Computed values

Formula & Symmetry & System & Theory & Remark & Result \\
\hline
NbZr$_2$HfO$_8$ & I-4, no. 82 & -3% uniaxial strain along [001], other dimensions held & DFT-LDA & doubtful & density of states within about 0.4 eV of the Fermi energy 0.327 states/eV per atom \\
RbC8 & Fddd & at 4 GPa & r²SCAN & doubtful & density of states within about 0.4 eV of the Fermi energy 0.167 states/eV per atom \\
thallium gallium telluride & P4/mmm, no. 123 & - & GGA-PBEsol & doubtful & density of states within about 0.4 eV of the Fermi energy 0.549 states/eV per atom \\
Mo3Si5C8 & P3m1 & - & rSCAN & - & density of states within about 0.4 eV of the Fermi energy 0.380 states/eV per atom \\
Hf$_5$Ge$_3$ & P6$_3$/mcm, no. 193 & -0.5% biaxial strain in the (10-10) plane & GGA-PBE & - & density of states within about 0.4 eV of the Fermi energy 0.510 states/eV per atom; total energy per atom referenced to zero strain 0.866 meV per atom; average in-plane normal stress (+ tensile, − compressive) -1.308 GPa \\
Ni$_9$PtFeMn & P3m1, no. 156 & - & optB88-vdW & - & density of states within about 0.4 eV of the Fermi energy 1.127 states/eV per atom; degree of spin polarisation around E$_F$ -41.64 %; highest spin moment of any atom 3.444 μ_B \\
Ge$_2$Bi$_4$Se$_3$Te$_5$ & R3m, no. 160 & - & rev-vdW-DF2 & - & density of states within about 0.4 eV of the Fermi energy 0.384 states/eV per atom \\
MoWTaAs$_3$ & P-6m2, no. 187 & on the lattice of TaWMoP3 & r²SCAN+SOC & - & density of states within about 0.4 eV of the Fermi energy 0.387 states/eV per atom \\
TaSi$_7$C$_8$ & P3m1, no. 156 & - & GGA-PBE & - & density of states within about 0.4 eV of the Fermi energy 0.140 states/eV per atom \\
Ir$_3$La & R-3m, no. 166 & +3% uniaxial strain along [1-100], other dimensions held & r²SCAN & doubtful: the cells may differ in a second way, such as a distortion that only some of them made, so their differences needn't come from the stated change & density of states within about 0.4 eV of the Fermi energy 0.827 states/eV per atom; total energy per atom referenced to zero strain 13.51 meV per atom; uniaxial tensile stress (negative in compression) 7.826 GPa \\
Zr4Al3C6 & P63/mmc & +3% uniaxial strain along [0001] & MS2 & - & density of states within about 0.4 eV of the Fermi energy 0.094 states/eV per atom \\
VCrSr$_2$O$_6$ & P4/mmm, no. 123 & P4/mmm order with 67% unlike pairs & GGA-PBE & - & density of states within about 0.4 eV of the Fermi energy 0.326 states/eV per atom; degree of spin polarisation around E$_F$ 11.57 %; highest spin moment of any atom 2.131 μ_B; relative energy vs. Fm-3m ordering 7.800 meV per atom \\
VHfO$_4$ & P2$_1$/c, no. 14 & - & r²SCAN & doubtful: the average over energy may be far from the value at the Fermi level itself, and can even change the other way & density of states within about 0.4 eV of the Fermi energy 0.270 states/eV per atom \\
Ni$_4$MgS$_6$ & R-3, no. 148 & -0.5% uniaxial strain along [0001] & GGA-PBEsol & - & density of states within about 0.4 eV of the Fermi energy 0.585 states/eV per atom; total energy per atom referenced to zero strain 0.139 meV per atom; uniaxial tensile stress (negative in compression) -0.552 GPa \\
Co$_6$LiP$_4$ & P-6m2, no. 187 & +1.5% biaxial strain in the (10-10) plane & GGA-PBEsol & - & density of states within about 0.4 eV of the Fermi energy 0.612 states/eV per atom \\
Li2Cd5 & P4/mbm & - & AM05 & doubtful & density of states within about 0.4 eV of the Fermi energy 0.293 states/eV per atom \\
CoIr$_7$Zr$_4$ & C2/m, no. 12 & - & r²SCAN & - & density of states within about 0.4 eV of the Fermi energy 0.930 states/eV per atom \\
Ti$_3$NbO$_8$ & C2/m, no. 12 & +2.4% uniaxial strain along [100] & revPBE & doubtful & density of states within about 0.4 eV of the Fermi energy 0.361 states/eV per atom \\
Nb2CN & Pmmm & - & GGA-PBE & - & density of states within about 0.4 eV of the Fermi energy 0.426 states/eV per atom \\
Zr$_2$Hf$_5$C$_7$ & C2/m, no. 12 & -3% biaxial strain in the (100) plane, other dimensions held & GGA-PBEsol & - & density of states within about 0.4 eV of the Fermi energy 0.145 states/eV per atom; total energy per atom referenced to zero strain 45.97 meV per atom; average in-plane normal stress (+ tensile, − compressive) -21.11 GPa \\
PdNiCoWSi$_8$ & R3m, no. 160 & - & GGA-PBE & - & density of states within about 0.4 eV of the Fermi energy 0.307 states/eV per atom \\
NbTaMo$_2$O$_8$ & Cmm2, no. 35 & -1.5% biaxial strain in the (001) plane & DFT-LDA & - & density of states within about 0.4 eV of the Fermi energy 0.387 states/eV per atom; total energy per atom referenced to zero strain 4.151 meV per atom; average in-plane normal stress (+ tensile, − compressive) -3.066 GPa \\
SnGeSi & Pmm2, no. 25 & -1.5% uniaxial strain along [001] & r²SCAN & - & density of states within about 0.4 eV of the Fermi energy 0.069 states/eV per atom; total energy per atom referenced to zero strain 1.577 meV per atom; uniaxial tensile stress (negative in compression) -1.249 GPa \\
ZrHfCN & P2/m, no. 10 & P2/m order with 25% unlike pairs & PW91 & - & density of states within about 0.4 eV of the Fermi energy 0.241 states/eV per atom \\
Ni$_4$Co$_3$Ge$_4$ & P3m1, no. 156 & +1% biaxial strain in the (11-20) plane & GGA-PBEsol & - & density of states within about 0.4 eV of the Fermi energy 0.849 states/eV per atom; total energy per atom referenced to zero strain 1.912 meV per atom; average in-plane normal stress (+ tensile, − compressive) 2.545 GPa \\
IrNi3Si8 & Cmmm & - & DFT-LDA & - & density of states within about 0.4 eV of the Fermi energy 0.246 states/eV per atom \\
SbB$_5$P$_6$ & Amm2, no. 38 & - & r²SCAN & - & density of states within about 0.4 eV of the Fermi energy 0.266 states/eV per atom \\
VHfS$_4$ & P-3m1, no. 164 & - & r²SCAN+rVV10 & - & density of states within about 0.4 eV of the Fermi energy 0.348 states/eV per atom; degree of spin polarisation around E$_F$ 84.01 %; highest spin moment of any atom 1.273 μ_B \\
LiNa$_2$Te$_3$ & Cmcm, no. 63 & - & GGA-PBE & - & density of states within about 0.4 eV of the Fermi energy 0.347 states/eV per atom \\
CuPb$_2$Tl$_2$O$_6$ & I4/mmm, no. 139 & on the lattice of Tl2Ba2CuO6 & GGA-PBEsol & - & density of states within about 0.4 eV of the Fermi energy 0.091 states/eV per atom \\
Re$_4$S$_3$Se$_5$ & P3m1, no. 156 & - & rev-vdW-DF2 & - & density of states within about 0.4 eV of the Fermi energy 0.741 states/eV per atom \\
MoW$_3$Se$_2$Te$_6$ & Pm, no. 6 & - & rev-vdW-DF2 & - & density of states within about 0.4 eV of the Fermi energy 0.287 states/eV per atom \\